Computed values

- Zr2Be2Zn in Cmmm: DFT-r2SCAN theoretical density 5.70 g cm⁻³, signed distance to the hull of all other phases (positive above) -2 meV per atom, energy of cohesion 4.34 eV per atom, DOS(EF) 0.49 per eV per atom